DFT results

Al6As5Sb (P3m1), ε_biax = -0.5% in the (0001) plane
functional: DFT (PBE)
out-of-plane strain ε⊥ for the (0001) orientation: 0.244 %

CdZnTe2 (P3m1), ε_biax = -0.5% in the (0001) plane
functional: DFT (PBE)
out-of-plane strain ε⊥ for the (0001) orientation: 0.302 %

V4AlC3 MAX phase, ε_biax = +3% in the (0001) plane
functional: DFT (PBE)
out-of-plane strain ε⊥ for the (0001) orientation: -1.804 %

HfZrSe4 (R-3m), ε_biax = -1% in the (0001) plane
functional: DFT (PBEsol)
out-of-plane strain ε⊥ for the (0001) orientation: 0.816 %

Ta2MoCo9 (R3m), +0.8% biaxial strain in the (0001) plane
functional: DFT (PBEsol)
out-of-plane strain ε⊥ for the (0001) orientation: -0.499 %

In3GaTeSe3 (P3m1), ε_biax = +1.2% in the (0001) plane
functional: PBE+D3(BJ)
out-of-plane strain ε⊥ for the (0001) orientation: -0.914 %

HfZrSe3Te (P3m1), ε_biax = +0.5% in the (0001) plane
functional: r2SCAN+D3(BJ)
out-of-plane strain ε⊥ for the (0001) orientation: -0.252 %

WMoS3Se (R3m), ε_biax = +3% in the (0001) plane
functional: rev-vdW-DF2
out-of-plane strain ε⊥ for the (0001) orientation: -1.793 %

WMoSeTe3 (P3m1), ε_biax = -0.75% in the (0001) plane
functional: rev-vdW-DF2
out-of-plane strain ε⊥ for the (0001) orientation: 0.358 %

MnO (R-3m), ε_biax = -1.5% in the (0001) plane
functional: DFT (PBEsol)
out-of-plane strain ε⊥ for the (0001) orientation: 1.794 %

Y2ScInN4 (R3m), ε_biax = -3% in the (0001) plane
functional: DFT (PBE)
out-of-plane strain ε⊥ for the (0001) orientation: 1.566 %

4H-ZnS (P63mc), ε_biax = +3% in the (0001) plane
functional: DFT (r2SCAN)
out-of-plane strain ε⊥ for the (0001) orientation: -1.770 %

InGaNAs (R3m), ε_biax = -2% in the (0001) plane
functional: DFT (PBE)
out-of-plane strain ε⊥ for the (0001) orientation: 1.150 %

LaYO3 (P3m1), ε_biax = +3% in the (0001) plane
functional: DFT (PBEsol)
out-of-plane strain ε⊥ for the (0001) orientation: -3.637 %

In2Ga2SSe3 (P3m1), ε_biax = +1.2% in the (0001) plane
functional: PBE+D3(BJ)
out-of-plane strain ε⊥ for the (0001) orientation: -0.724 %

SiC2 (P-3m1), ε_biax = -1% in the (0001) plane
functional: DFT (PBEsol)
out-of-plane strain ε⊥ for the (0001) orientation: 0.261 %

Cd2AsCl (R3m), ε_biax = -1.2% in the (0001) plane
functional: DFT (PBEsol)
out-of-plane strain ε⊥ for the (0001) orientation: 1.161 %

CuPt-ordered Ga2PAs (R3m), -1% biaxial strain in the (0001) plane
functional: DFT (PBEsol)
out-of-plane strain ε⊥ for the (0001) orientation: 0.465 %

ferroelectric LiNbO3, ε_biax = -1.5% in the (0001) plane
functional: DFT (PBE)
out-of-plane strain ε⊥ for the (0001) orientation: 0.869 %

ScInGa2O6 (R3), ε_biax = -0.75% in the (0001) plane
functional: DFT (PBE)
out-of-plane strain ε⊥ for the (0001) orientation: 0.618 %

Co3NiGeSi3 (R3), -1% biaxial strain in the (0001) plane
functional: DFT (PBEsol)
out-of-plane strain ε⊥ for the (0001) orientation: 0.815 %

Ag3AsO3 (R3c), +2% biaxial strain in the (0001) plane
functional: DFT (PBEsol)
out-of-plane strain ε⊥ for the (0001) orientation: -2.047 %

Pd3P2S8 (P-3m1), ε_biax = -1.5% in the (0001) plane
functional: PBE+D3(BJ)
out-of-plane strain ε⊥ for the (0001) orientation: 1.122 %

Fe4GeSi3 (R3), ε_biax = -1% in the (0001) plane
functional: DFT (PBEsol)
out-of-plane strain ε⊥ for the (0001) orientation: 0.646 %